r2SCAN+rVV10 predicts that Ba2PdCu in R3m has a width of hyperbolic range of 0.00 eV and a mean interband ε2 from 800 to 2500 nm of 17.
r²SCAN predicts that Mg5Zr3 in #123 has a width of hyperbolic range of 0.00 eV and a mean interband ε2 from 800 to 2500 nm of 69.
r²SCAN gives YAgGe2 in #123 a width of hyperbolic range of 0.00 eV and a mean interband ε2 from 800 to 2500 nm of 52.
r²SCAN gives Ti6PdSe2 in #189 a width of hyperbolic range of 0.00 eV and a mean interband ε2 from 800 to 2500 nm of 50.
r2SCAN+rVV10 predicts that Ba2Pt4BiSb3 in P-4m2 has a width of hyperbolic range of 0.00 eV and a mean interband ε2 from 800 to 2500 nm of 28.
r²SCAN predicts that Ir2ZnIn2 in #15 has a width of hyperbolic range of 0.00 eV and a mean interband ε2 from 800 to 2500 nm of 36.
r²SCAN gives MgPdGa in #187 a width of hyperbolic range of 0.00 eV and a mean interband ε2 from 800 to 2500 nm of 30.
r²SCAN predicts that Ba2Ir2In3Sn in #8 has a width of hyperbolic range of 0.00 eV and a mean interband ε2 from 800 to 2500 nm of 33.
r²SCAN predicts that Sc6As2P3Te in #12 has a width of hyperbolic range of 0.00 eV and a mean interband ε2 from 800 to 2500 nm of 5.4.
r²SCAN gives Ba2MgAu4Al3 in #115 a width of hyperbolic range of 0.00 eV and a mean interband ε2 from 800 to 2500 nm of 38.
r²SCAN predicts that Ca2PdGe3 in P6/mmm has a width of hyperbolic range of 0.00 eV and a mean interband ε2 from 800 to 2500 nm of 14.
r²SCAN predicts that MgAg3Sn2 in #63 has a width of hyperbolic range of 0.00 eV and a mean interband ε2 from 800 to 2500 nm of 65.
r²SCAN gives Ir2In3 in #71 a width of hyperbolic range of 0.00 eV and a mean interband ε2 from 800 to 2500 nm of 32.
r²SCAN gives La2ScAg in #44 a width of hyperbolic range of 0.00 eV and a mean interband ε2 from 800 to 2500 nm of 47.
r²SCAN predicts that ScNi2Cu in #139 has a width of hyperbolic range of 0.00 eV and a mean interband ε2 from 800 to 2500 nm of 35.
r²SCAN predicts that Sc5Ir6Zn in #71 has a width of hyperbolic range of 0.00 eV and a mean interband ε2 from 800 to 2500 nm of 43.
r2SCAN+rVV10 predicts that CsCePdS3 in #11 has a width of hyperbolic range of 0.22 eV and a mean interband ε2 from 800 to 2500 nm of 4.0.
r²SCAN gives Ca2Ag4Al3 in #64 a width of hyperbolic range of 0.00 eV and a mean interband ε2 from 800 to 2500 nm of 53.
r²SCAN gives Hf2ZrCoCu2Al3 in Amm2 a width of hyperbolic range of 0.00 eV and a mean interband ε2 from 800 to 2500 nm of 34.
r²SCAN predicts that Y2Ni3Ga6 in P-62m has a width of hyperbolic range of 0.00 eV and a mean interband ε2 from 800 to 2500 nm of 58.
r²SCAN gives Ca3Pt4As4 in #47 a width of hyperbolic range of 0.00 eV and a mean interband ε2 from 800 to 2500 nm of 25.
r²SCAN predicts that SrAg2InAl in #44 has a width of hyperbolic range of 0.00 eV and a mean interband ε2 from 800 to 2500 nm of 29.
r²SCAN predicts that CaTa3S6 in #193 has a width of hyperbolic range of 0.27 eV and a mean interband ε2 from 800 to 2500 nm of 0.04.
r²SCAN predicts that La2RuZn in P21/m has a width of hyperbolic range of 0.00 eV and a mean interband ε2 from 800 to 2500 nm of 42.
r²SCAN gives Mg3CuIn in #12 a width of hyperbolic range of 0.00 eV and a mean interband ε2 from 800 to 2500 nm of 39.
r²SCAN gives Nd3Tl5 in #63 a width of hyperbolic range of 0.00 eV and a mean interband ε2 from 800 to 2500 nm of 39.
r²SCAN predicts that Zr4NiAg in P4/mcc has a width of hyperbolic range of 0.00 eV and a mean interband ε2 from 800 to 2500 nm of 60.
r²SCAN predicts that V6CN3 in #146 has a width of hyperbolic range of 0.00 eV and a mean interband ε2 from 800 to 2500 nm of 53.
r²SCAN predicts that ScIrSn in #189 has a width of hyperbolic range of 0.22 eV and a mean interband ε2 from 800 to 2500 nm of 12.
r²SCAN gives Y2TiPd3Ga4 in #115 a width of hyperbolic range of 0.00 eV and a mean interband ε2 from 800 to 2500 nm of 41.
r²SCAN gives CaRhGe3 in #107 a width of hyperbolic range of 0.00 eV and a mean interband ε2 from 800 to 2500 nm of 47.
r²SCAN predicts that Ca7In10 in R-3m has a width of hyperbolic range of 0.00 eV and a mean interband ε2 from 800 to 2500 nm of 43.